{"compound": "Sc2TiRu3Si3", "space_group": "Amm2", "system": "(010) surface, 11.6 Å film", "method": "DFT-PBEsol", "work function φ [eV]": 3.9}
{"compound": "B2 TiRu", "space_group": "Pm-3m", "system": "Nb-on-Ru substitution, x_Nb = 25%", "method": "DFT-PBEsol", "electronic DOS in a window of about ±0.4 eV centered on the Fermi energy [states/eV per atom]": 0.845}